First-principles data

| crystal | symmetry | system | method | remark | interstitial Cl–vacancy binding energy without zero-point correction (positive = attractive) [eV] | Cl–vacancy binding energy (relative to interstitial Cl, positive for attraction, with r2SCAN ZPE correction) [eV] |
|---|---|---|---|---|---|---|
| Ni3Si | Pm-3m | Cl trapped at a vacancy of Si, Cl next to 12 Ni | RPBE on rescaled r2SCAN geometries | not checked against measurements; the small cell strains the interstitial, raising its energy | 4.96 | 4.99 |